Simulation summary

r²SCAN+rVV10//rev-vdW-DF2 run on reaction Al(N(CH3)2)3* → Al(N(CH3)2)2* + N(CH3)2* on Al/Rh-terminated RhAl(110) precovered with 12.4 F per nm², 1.77 nm² cell (remark: the same calculation in rev-vdW-DF2 missed its lab check on clean surfaces' barriers; the layer has a lower arrangement that the search missed; the surface itself rearranges; the layer rearranges into a lower form than its reference; may include a further rebuilding of the surface) finished: energy of the transition state relative to the gas-phase reactant = -2.58 eV
r²SCAN+rVV10//rev-vdW-DF2 run on the reaction O2* → 2 O* on Rh(111) precovered with 6.0 O per nm², 1.01 nm² cell (remark: the same calculation in rev-vdW-DF2 missed its lab check on clean surfaces' barriers; any barrier to entering the layer is left out; the slab's lower magnetic state isn't used) finished: energy of the transition state relative to the gas-phase reactant = -0.83 eV